Computed values

BaLa2Si2O8 (R-3)
functional: r²SCAN
formation energy per atom: -3.44 eV/atom

LaNb7O19 (P1)
functional: HSE06
formation energy per atom: -2.85 eV/atom

CmScRh2 (P4/mmm)
functional: r²SCAN
formation energy per atom: -0.86 eV/atom

Ba3Hf2O7 (I4/mmm)
functional: r²SCAN
formation energy per atom: -3.52 eV/atom

LaAg4Zn4In4 (I4/mcm)
functional: r²SCAN
formation energy per atom: -0.19 eV/atom

ZnPt3O6 (Cmmm)
functional: r²SCAN
formation energy per atom: -0.85 eV/atom

Ge2TeI2 (R-3m)
functional: r2SCAN+rVV10
formation energy per atom: -0.18 eV/atom

BiCuOTe (P4/nmm)
functional: r²SCAN
formation energy per atom: -0.60 eV/atom

BaCuAuO4 (C2/m)
functional: r²SCAN
formation energy per atom: -1.27 eV/atom

Sc2TiCN2 (I4/mmm)
functional: r²SCAN
formation energy per atom: -1.71 eV/atom

Li4Ta3NbO12 (R3)
functional: r²SCAN
formation energy per atom: -2.91 eV/atom

Hf2CrCo20B6 (Fm-3m)
functional: r²SCAN
formation energy per atom: -0.21 eV/atom